First-principles data

the transition state for diffusion of Cl into the Cu(100) surface, 1.7 Cl atoms/nm², between its most stable site on the surface and that 2.15 to 4.3 Å deep / rev-vdW-DF2 (remark: the saddle leads to a state with a displaced host atom) / height of Cl relative to the top atomic plane of the clean surface -3.39 Å / nearest-neighbor Cl–Cu distance 2.17 Å / atoms-in-molecules (AIM) charge of chlorine -0.60 e
adatom of chlorine on the ScSi(010) surface terminated by scandium atoms, axes c < a < b, 1.7 Cl atoms/nm², most stable site / rev-vdW-DF2 / height of Cl relative to the top atomic plane of the clean surface 2.17 Å / nearest-neighbor Cl–Sc distance 2.63 Å / atoms-in-molecules (AIM) charge of chlorine -0.76 e